Computed values

| Crystal | System | Functional | Remark | Energy of the +1/0 transition level relative to the valence-band edge of Si$_{0.25}$Ge$_{0.75}$ [eV] |
|---|---|---|---|---|
| interstitial H near the interface of SiO2 on relaxed Si0.25Ge0.75(001) | d = 0.4 Å from interface 1 into Si$_{0.25}$Ge$_{0.75}$, q = +1: 2 Si neighbours, q = -1: 1 Si neighbours | DFT-r2SCAN | one site in one model; one charge is only metastable; the same calculation in HSE06 missed its lab check | 0.51 |